DFT results

| compound | symmetry | theory | result |
|---|---|---|---|
| U<sub>2</sub>NpN<sub>6</sub> | C2/m | r²SCAN | electrons per atom (filled shells, Np 5f) 3.7; band centre from the valence band top (filled shells, Np 5f) -1.93 eV; electrons per atom (filled shells, N 2p) 3.5; band centre from the valence band top (filled shells, N 2p) -3.10 eV |
| Hf<sub>2</sub>TiNiRh<sub>2</sub>Al<sub>3</sub> | Amm2 | r²SCAN | unscreened plasma energy of free electrons 2.17 eV; least unscreened plasma energy over polarisations 1.20 eV; lowest plasmon 17.07 eV; sunlight absorbed by an opaque piece 43 %; daylight through a 10 nm film 19 %; width of hyperbolic range 0.00 eV |
| LuPS<sub>4</sub> (lutetium thiophosphate) | P2<sub>1</sub>/c | r2SCAN+rVV10 | electrons per atom (filled shells, Lu 5d) 1.8; electrons per atom (filled shells, Lu 4f) 14; band centre from the valence band top (filled shells, Lu 4f) -4.02 eV; electrons per atom (filled shells, P 3p) 2.8; electrons per atom (filled shells, S 3p) 4.5; band centre from the valence band top (filled shells, S 3p) -2.35 eV |
| LiYSc<sub>4</sub>S<sub>8</sub> | R3m | r²SCAN | nearest neighbours (Li–S) 2.46 Å; nearest neighbours (Sc–S) 2.46 Å; nearest neighbours (Y–S) 2.68 Å |
| WNi<sub>6</sub>Rh<sub>2</sub> | C2/m | r²SCAN | mean Bader charge (W) 1.02 e; mean Bader charge (Ni) -0.02 e; mean Bader charge (Rh) -0.44 e |
| Ba<sub>3</sub>MgGe<sub>2</sub>O<sub>8</sub> | P-3 | r²SCAN | formation energy -2.68 eV/atom |
| CuSO<sub>4</sub>·5H<sub>2</sub>O | P-1 | r2SCAN+U+rVV10 | mean Bader charge (Cu) 1.37 e; mean Bader charge (H) 0.65 e; mean Bader charge (S) 4.06 e; mean Bader charge (O) -1.32 e |
| RbNaAuH<sub>3</sub> | P6<sub>3</sub>/mmc | r2SCAN shifted to the HSE06 gap | onset of direct absorption at 1 per μm 3.28 eV; calculated onset above band gap 0.48 eV; onset of direct absorption at 10 per μm 3.55 eV; direct absorption at 589 nm 0.00 per μm; efficiency of an ideal solar cell 0.5 μm thick by direct absorption 2.0 % |